formula & symmetry & case & functional & result \\
\hline
InO$_{3}$Ru & P31c & - & r2SCAN+rVV10 & net magnetization 0.0 μ_B/atom \\
Al$_{2}$Cr$_{2}$Cu$_{5}$FeO$_{10}$ & C2/m & - & r2SCAN+U & E(lowest collinear) − E(spin spiral) 0.5 meV per magnetic atom \\
K$_{4}$Nb$_{5}$O$_{36}$Sr$_{8}$V$_{7}$ & I-4m2 & - & DFT-r2SCAN & ρ$_{calc}$ 5.16 g/cc; ΔE vs. competing phases 21 meV per atom; cohesive energy per atom 6.04 eV/atom \\
KO$_{6}$SrTaTc & Cmmm & - & DFT-r2SCAN & net magnetization 0.0 μ_B/atom \\
Co7Ir & Fm-3m & - & DFT-r2SCAN & shear modulus G 106 GPa; E 273 GPa \\
Fe$_{6}$NiSi$_{9}$Y$_{4}$ & C2 & - & DFT-r2SCAN & enthalpy of formation -0.6 eV/atom \\
C$_{5}$Ca$_{2}$Co$_{5}$LuY$_{2}$ & P4$_{2}$/mmc & double counting: fixed, bands: r2scan, kelvin: 600 & r2SCAN+DMFT at 600 K with a fixed double counting & magnetic-ion share of the DMFT DOS at the gap edge where that share is smaller (0 if gapless or if a wide band sets the gap) 0.00 % \\
MgInN & R-3m & - & DFT-r2SCAN & net magnetization 0.0 μ_B/atom \\